{"formula": "slab model of the monoclinic Hf0.5Zr0.5O2 (001) surface (P21/c, free-standing, 6 cation layers)", "case": "Hf and Zr in alternate planes, 2×1 cell, bare, doped with 1 Sr for Hf and 1 O vacancy per 53 Å² cell, dopants in the outermost cation layer at the face with the lower vacuum level before doping", "xc": "one-shot HSE06 on r²SCAN+rVV10 orbitals and geometries", "remark": "the same calculation in r2SCAN+rVV10 missed its lab check; includes a lasting rearrangement of the host", "E_seg (vs. film center, < 0 favorable) [eV per Sr]": -2.473}